dangling bond of Si3≡Si• type near the Si(001)/HfSiO4 interface, 0.6 Å into the Si from interface 1, the upper (001) face of Si against HfSiO4, total charge 0, reaction: among the atoms of Si• + HCl, a step that breaks Cl-H and forms Si-H
functional: HSE
remark: one path at one site in one model; a more direct path may be much lower; not checked against measurements
energy of the transition state with respect to the neutral dangling bond plus free HCl: 0.90 eV

an As dangling bond (backed by two Ga) near the interface of Al2O3 on As-terminated GaAs(001), 0.7 Å into the GaAs from interface 1, the upper As-terminated (001) face of GaAs against Al2O3, total charge 0, reaction: among the atoms of As• + HCl, a step that breaks Cl-H and forms As-H and Al-Cl
functional: HISS
remark: one path at one site in one model; a more direct path may be much lower; not checked against measurements
energy of the transition state with respect to the neutral dangling bond plus free HCl: 0.89 eV

Si dangling bond back-bonded to three C atoms near the Al2O3/4H-SiC(0001) interface, 0.8 Å into the 4H-SiC from interface 1, the Si face, (0001), of 4H-SiC against Al2O3, total charge 0, reaction: Si• + HCl → Si-Cl + H
functional: LC-ωPBE
remark: one path at one site in one model; a doubtful saddle; no saddle lies above both ends; not checked against measurements
energy of the transition state with respect to the neutral dangling bond plus free HCl: 1.18 eV

a Ge dangling bond (backed by two O and one Ge) near the interface of GeO2 on Ge(001) (model 2), 1.1 Å into the amorphous GeO2 from interface 1, total charge 0, reaction: Ge• + HCl → Ge-Cl + H
functional: r2SCAN+rVV10
remark: one path at one site in one model; the released atom ends up bonded, not free; may include a change elsewhere in the stack; not checked against measurements
energy of the transition state with respect to the neutral dangling bond plus free HCl: 0.12 eV